Cd2O4Si in Pnma
functional: DFT-HSE06
atomic volume: 13.1 Å³ per atom

chalcopyrite P2SiZn, temperature: 300
functional: DFT-r2SCAN
max. principal κL (300 K, BTE, r2SCAN): 27.95 W/(m K)
isotopically pure average lattice thermal conductivity at 300 K (r2SCAN, BTE): 28.66 W/(m K)
four-phonon scattering fraction for heat-carrying modes at 300 K from the Boltzmann transport equation with r2SCAN: 6.0 %
phonon mean free path at which the normalized cumulative κL reaches 0.5 (BTE with r2SCAN, T = 300 K): 517.2 nm
κph,a (300 K, r2SCAN BTE): 27.57 W/(m K)
lattice contribution to the thermal conductivity along b at 300 K (Boltzmann transport, r2SCAN meta-GGA): 27.57 W/(m K)

Ni15O24Ti4 in P-3m1
functional: r²SCAN+U
Λ50 (r2SCAN+U phonon BTE, 300 K): 137.0 nm
four-phonon contribution to the total scattering rate of heat-carrying phonons at 300 K (BTE, r2SCAN+U): 3.1 %

Cu2Ge2Tm in I4/mmm
functional: r²SCAN+rVV10, for the best-conducting or the mean polarisation
remark: above a zero of ε1 at 0.84 eV that is too damped to count
lowest plasmon energy ħω_p (highest-conductivity or averaged polarization): 16.62 eV

BaZr(BO3)2 in R-3c
functional: DFT-r2SCAN
optical dielectric constant calculated with r2SCAN: 3.30

ordered BeTe0.5Se0.5 in I-42d
functional: HSE06+D3
atomic volume: 18.7 Å³ per atom

ordered SnTe0.25S0.75 in Pm
functional: DFT-r2SCAN
atomic volume: 27.9 Å³ per atom

Ga2GeLi2S6 in Fdd2
functional: DFT-r2SCAN
net magnetic moment μ: 0.00 Bohr magnetons per atom

BaTe3 in P-421m
functional: r²SCAN+rVV10
κph,a (300 K, r2SCAN BTE): 0.77 W/(m K)
lattice contribution to the thermal conductivity along b at 300 K (Boltzmann transport, r2SCAN meta-GGA): 0.77 W/(m K)
c-axis lattice thermal conductivity at 300 K from the Boltzmann transport equation with r2SCAN: 0.96 W/(m K)
phonon mean free path at which the normalized cumulative κL reaches 0.5 (BTE with r2SCAN, T = 300 K): 8.1 nm
isotopically pure average lattice thermal conductivity at 300 K (r2SCAN, BTE): 0.84 W/(m K)
four-phonon scattering fraction for heat-carrying modes at 300 K from the Boltzmann transport equation with r2SCAN: 9.4 %

ordered Zr4.5Ti0.5In in P4/mmm
functional: isotropic Eliashberg theory in r²SCAN
superconducting Tc within the isotropic approximation to Eliashberg theory: 4.0 K

TlSn3Te4 in Cmmm
functional: r²SCAN+rVV10
E_form: -0.29 eV atom⁻¹

Ca3O6U in R-3
functional: r²SCAN+rVV10
modulus of elasticity in shear: 43 GPa
elastic modulus (E): 113 GPa

La3In4Ge in I4/mcm
functional: anisotropic Eliashberg theory in r²SCAN
superconducting transition temperature from anisotropic Eliashberg theory in r2SCAN, including any correction for spin-orbit coupling: 3.0 K

GaNi2Pt in P4/mmm
functional: DFT-r2SCAN
modulus of elasticity in shear: 91 GPa
elastic modulus (E): 239 GPa

1T-PdSe2 in P-3m1
functional: DFT-r2SCAN
E_form: -0.31 eV atom⁻¹

N4SnSr4 in P-1, (110) slab
functional: r²SCAN+U
remark: perhaps lowered by a distortion
surface energy σ: 0.82 J/m^2

Nb3Re2C in P4132, (211) surface
functional: DFT-r2SCAN
surface energy σ: 2.68 J/m^2

Pd5Si in C2/m, (20-3) slab
functional: DFT-r2SCAN
remark: perhaps lowered by a distortion
surface energy σ: 1.56 J/m^2

CaGaGe in P63/mmc
functional: DFT-r2SCAN
ρph(300 K) along the best-conducting direction (r2SCAN): 72.95 μΩ·cm

As6Mg4Rh7 in Im-3m
functional: DFT-r2SCAN
spectral bandwidth of optical hyperbolicity: 0.00 eV
minimum plasma frequency over polarization directions: 2.57 eV
middle principal plasma frequency normalised by the highest: 1
633 nm reflectivity contrast between light polarizations: 0 points

K3Se5 in P1, (001) slab
functional: DFT-r2SCAN
surface energy σ: 0.15 J/m^2

Li2CuAs in P63/mmc
functional: DFT-r2SCAN
E_form: -0.59 eV atom⁻¹

double perovskite Ba2MnMoO6
functional: r²SCAN+U
density: 6.28 g/cm^3
energy above the lowest-energy combination of other phases: -37 meV/atom

Ca3YIn4 in Im-3m
functional: DFT-r2SCAN
atomic volume: 27.7 Å³ per atom